Computed values

BEEF-vdW run on Cs2Pb2I2Cl3Br (space group Amm2) finished: mean atomic volume = 43 Å^3/atom
DFT-LDA run on InGa4AlP6 (space group P3m1) finished: heat of formation = -0.4 eV atom⁻¹
r2SCANh run on Si3GeSn2 (space group I-4m2), biaxial ε_∥ = +3%, (001) plane finished: calculated direct gap E_g,dir = 0.426 eV
optB88-vdW run on WMo5C6 (space group P-6m2) finished: mean atomic volume = 11 Å^3/atom
DFT (PBEsol) run on Sc2Ni5RhB4 (space group Cmmm) finished: heat of formation = -0.6 eV atom⁻¹
PBEsol+D3 run on MgHgZn2Te4 (space group P-4m2) finished: orientationally averaged effective hole mass (harmonic average) = 0.211 m_0, shear modulus (VRH average) = 14.59 GPa, aggregate Young's modulus Y (VRH) = 40.25 GPa, elastic constant C11 = 83.87 GPa, elastic constant C12 = 34.13 GPa
DFT (PBEsol) run on TaNbCuAl3 (space group R3m), -1% uniaxial strain parallel to [1-100] finished: energy difference ΔE with respect to the unstrained lattice = 1.379 meV per atom, axial stress under uniaxial loading (tensile positive) = -2.980 GPa
r2SCAN meta-GGA run on Ba2HFI2 (space group P-4m2) finished: static relative permittivity = 9
r2SCAN meta-GGA run on Zr2CO (space group R-3m), P = 2 GPa finished: mean atomic volume = 13 Å^3/atom
HSE06 hybrid DFT run on ZrMn4Cu (space group F-43m) finished: density of states N(E) averaged over approximately E_F ± 0.4 eV = 0.684 states/eV per atom
optB88-vdW run on CdSbBr (space group P2_1/m) finished: mean atomic volume = 32 Å^3/atom
GW (G₀W₀@r2SCAN) run on SnPb3F4Br4 (space group Cm), -1.6% uniaxial strain parallel to [010] finished: calculated direct gap E_g,dir = 3.736 eV
r2SCAN meta-GGA run on Si2Te3S (space group C2) finished: heat of formation = -0.2 eV atom⁻¹
DFT (PBEsol) run on Ba4Cu2AsP (space group P2/m), same cell size and shape as Ba4Au2AsP finished: calculated direct gap E_g,dir = 0.628 eV
PBEsol+DMFT run on ScRuCo2C (space group P4/mmm), -2% biaxial strain in the (001) plane finished: calculated electronic band gap = 0.0 eV
r2SCAN meta-GGA run on Nb2CSb MAX phase finished: mean atomic volume = 16 Å^3/atom
rev-vdW-DF2 run on Ba2MgS2BrCl (space group I4mm) (remark: doubtful: the cell isn't fully relaxed) finished: calculated electronic band gap = 2.3 eV
SevenNet-l3i5 (machine-learned potential) run on B4PAs2Sb (space group R3m) finished: incompressibility = 128 GPa
HSE06 hybrid DFT run on Mn4GaAl (space group Cmmm) finished: mean atomic volume = 11 Å^3/atom
DFT (PBEsol) run on TaNbNi2 (space group P4/mmm) finished: heat of formation = -0.2 eV atom⁻¹
r2SCAN meta-GGA run on CsBeBr3 (space group Cmc21) finished: heat of formation = -1.7 eV atom⁻¹
r2SCAN meta-GGA run on SnSi7 (space group I-42m), biaxial ε_∥ = -2%, (001) plane finished: energy difference ΔE with respect to the unstrained lattice = 9.170 meV per atom, mean in-plane stress σ_∥ (positive = tensile) = -3.476 GPa
HSE06 hybrid DFT run on Hf2V3Mn (space group R-3m) finished: elastic constant C33 = 296.9 GPa, elastic constant C44 = 47.51 GPa, Hill-averaged Poisson ratio = 0.347, aggregate compressional wave velocity V_P = 5.064 km/s, speed of sound (shear waves, polycrystal) = 2.453 km/s, θ_D from elastic constants = 329.7 K
r2SCAN meta-GGA run on Sr2BeN2 (space group I4/mmm) finished: lowest zone-center optical phonon frequency (negative if imaginary) = 110.1 1/cm, directionally averaged lattice thermal conductivity κ_L at 300 K = 8.188 W/(m·K), phonon thermal conductivity perpendicular to the c-axis at 300 K = 8.412 W/(m·K), lattice thermal conductivity parallel to c (300 K) = 7.739 W/(m·K), κ_l,avg (300 K, no isotope scattering) = 8.216 W/(m·K)
DFT (PBEsol) run on RuNiCuAl3 (space group P4mm) finished: lowest zone-center optical phonon frequency (negative if imaginary) = 125.8 1/cm, phonon-limited in-plane resistivity ρ_ab at 300 K = 11.51 μΩ cm, e-ph resistivity at 300 K (I ∥ c) = 15.39 μΩ cm, λ_e-ph = 0.315, conduction-electron mean free path at 300 K = 10.21 nm
MACE-MPA-0 (machine-learned potential) run on ZrTiPd2Cu2In2 (space group P-4m2) finished: mean atomic volume = 17 Å^3/atom
SOGGA11 run on HgPb2I2Cl2 (space group Cm) (remark: doubtful: it includes the strain energy of another functional's geometry) finished: formation energy referenced to the C2/m phases of HgPb2Cl4 and HgPb2I4 = 47.59 meV per atom
PET-OMAD-S (machine-learned potential) run on Zr2InZn6 (space group P6/mmm) finished: elastic constant C44 = 39.27 GPa, Hill-averaged Poisson ratio = 0.318, aggregate compressional wave velocity V_P = 4.223 km/s, speed of sound (shear waves, polycrystal) = 2.183 km/s, θ_D from elastic constants = 284.0 K
r2SCAN meta-GGA run on CdBe7S5Se3 (space group P3m1) finished: orientationally averaged effective hole mass (harmonic average) = 0.703 m_0
DFT (PBEsol) run on SrPt2Cd3 (space group P6/mmm) finished: elastic constant C33 = 188.8 GPa, elastic constant C44 = 42.38 GPa, ħω_p (directional average) = 6.139 eV, free-carrier plasma energy in the ab plane = 5.133 eV, Drude plasma energy ħω_p along the c axis = 7.771 eV, (ρλ)_avg over directions = 12.02 10⁻¹⁶ Ω m²
HSE06 hybrid DFT run on MgCdSi2SbAs3 (space group P1) finished: mean nearest-neighbour (NN) distance of antimony for a coordination number of 4 = 2.671 Å
r2SCAN meta-GGA run on Fe6ZnSi (space group P4/mmm) finished: heat of formation = -0.1 eV atom⁻¹